RPA@PBEsol//r2SCAN+rVV10 run on DMAC on H-capped Si(110) (one H per top Si), adsorbed as the whole molecule, 0.80 per square nanometre (remark: not checked against measurements; counts from the monomer, though the vapour can be largely dimers) finished: E_ads (negative for stable adsorption) = -0.35 eV
optB88-vdW//rev-vdW-DF2 run on SiF2I2 on Ni-terminated δ-Ni2Si(100), indexed with b < a < c (remark: the same calculation in rev-vdW-DF2 missed its lab check) finished: adsorption energy (negative values indicate binding) = -1.47 eV, formation energy w.r.t. HF(g) + SiH4(g) + HI(g) + H2(g) = -5.37 eV
r2SCAN+rVV10 run on W(CO)6 adsorbed on bare α-Al2O3(0001), coverage 0.73 per nm², intact (remark: not checked against measurements) finished: E_ads (negative for stable adsorption) = -1.32 eV
HSE06-D3//r2SCAN+rVV10 run on N2O adsorbed on dried amorphous SiO2, with strained, exposed Si and 1.4 free OH per nm², coverage 0.69 per nm², intact (remark: the same calculation in r2SCAN+rVV10 missed its lab check; one small patch, and a learned potential made the glass; the surface is metastable, as it has a lower form) finished: E_ads (negative for stable adsorption) = -0.26 eV
rev-vdW-DF2//r2SCAN+rVV10 run on SiH3/β-Si3N4(0001) with 6.0 NH2 and 6.0 NH per nm², adsorbed as the whole molecule, 0.67 per square nanometre (remark: not checked against measurements) finished: E_ads (negative for stable adsorption) = -0.21 eV
vdW-DF2 run on Hf(NEtMe)4 adsorbed on bare CoSi2(111), ending in a Si-Co-Si trilayer, adsorbed as the whole molecule, 0.91 per square nanometre (remark: not checked against measurements) finished: E_ads (negative for stable adsorption) = -1.00 eV
r2SCAN+rVV10 run on SiCl2/NH-terminated TiN(111), NH filling the next N layer, adsorbed as the whole molecule, 1.08 per square nanometre (remark: not checked against measurements; an idealized termination) finished: E_ads (negative for stable adsorption) = -2.51 eV
r2SCAN+rVV10//rev-vdW-DF2 run on SiCl2I2 adsorbed on Si-terminated NiSi2(111) (remark: the same calculation in rev-vdW-DF2 missed its lab check) finished: adsorption energy (negative values indicate binding) = -0.61 eV, formation energy w.r.t. HCl(g) + SiH4(g) + HI(g) + H2(g) = -3.59 eV
HSE06-D3//r2SCAN+rVV10 run on OH adsorbed on chlorinated monoclinic HfO2(-111), with 2.3 terminal Cl and 6.9 bridging Cl per nm², coverage 0.76 per nm², intact (remark: not checked against measurements; a bond of the surface opens) finished: E_ads (negative for stable adsorption) = -1.85 eV
RPBE-D3//r2SCAN+rVV10 run on CoCp2 adsorbed on Si0.5Ge0.5(100)-(2×1), with one H on each dimer atom, adsorbed as the whole molecule, 0.82 per square nanometre (remark: not checked against measurements; the gap nearly closes, so it's sensitive to the cell and method; one random arrangement of the alloy) finished: E_ads (negative for stable adsorption) = -0.50 eV
RPBE//rev-vdW-DF2 run on Al(EtCp) adsorbed on Al-terminated RuAl(100) (remark: the same calculation in rev-vdW-DF2 missed its lab check) finished: adsorption energy (negative values indicate binding) = -0.14 eV, formation energy w.r.t. Al(s) + CH4(g) + H2(g) = 8.57 eV
optB88-vdW//rev-vdW-DF2 run on adsorbed H2O on Rh(111) with preadsorbed O at 7.9 atoms/nm², lateral cell area: 1.01 nm² (remark: the same calculation in rev-vdW-DF2 missed its lab check on clean surfaces; the layer rearranges into a higher form than its reference, and a lower one may exist; the search may have missed a lower arrangement of the layer) finished: adsorption energy (negative values indicate binding) = -0.48 eV, adsorption energy penalty vs. the clean surface (positive = weaker binding) = 0.04 eV
ωB97M-V//r2SCAN+rVV10 run on AlEt3 adsorbed on bare anatase TiO2(101), coverage 0.86 per nm², intact (remark: not checked against measurements; counts from the monomer, though the vapour can be largely dimers; at best metastable, as a reacted form is lower in r2SCAN+rVV10) finished: E_ads (negative for stable adsorption) = -1.95 eV
optB88-vdW//rev-vdW-DF2 run on SiCl2 on Mo(110) (remark: the same calculation in rev-vdW-DF2 missed its lab check) finished: adsorption energy (negative values indicate binding) = -2.98 eV, reaction energy to form it from the gases HCl, SiH4 and H2 = -3.23 eV
r2SCAN+rVV10 run on ReO3Me adsorbed on bare Cu(111), coverage 1.14 per nm², intact (remark: this method missed its lab check) finished: E_ads (negative for stable adsorption) = -1.00 eV
RPBE//rev-vdW-DF2 run on NiI2 adsorbed on Al/Ni-terminated NiAl(110) (remark: the same calculation in rev-vdW-DF2 missed its lab check) finished: adsorption energy (negative values indicate binding) = -2.28 eV, formation energy w.r.t. Ni(s) + HI(g) + H2(g) = -1.88 eV